## hydrogen-passivated (2×1) reconstruction of the germanium (001) surface, outside the reaction site, reaction SiH2Cl2(g) → SiHCl2* + H* (dissociative adsorption) at the two atoms of one dimer (bare Ge and bare Ge), 2.56 nm² cell
r2SCAN+rVV10 results
transition-state interatomic distance of the Si–Ge bond made in the reaction: 2.75 Å
transition-state interatomic distance of the H–Ge bond made in the reaction: 1.74 Å
TS bond length of the Si–H bond that is cleaved: 1.64 Å
lower bound on ν<sub>imag</sub> at the transition state: 101 1/cm

## unpassivated, adsorbate-free Si(001) surface, 2×1, reaction SiH2Cl2(g) → SiHCl2* + H* (dissociative adsorption) at the two atoms of one dimer (bare Ge and bare Ge), 2.36 nm² cell
r2SCAN+rVV10 results
transition-state interatomic distance of the Si–Ge bond made in the reaction: 2.67 Å
transition-state interatomic distance of the H–Ge bond made in the reaction: 1.71 Å
TS bond length of the Si–H bond that is cleaved: 1.70 Å
lower bound on ν<sub>imag</sub> at the transition state: 97 1/cm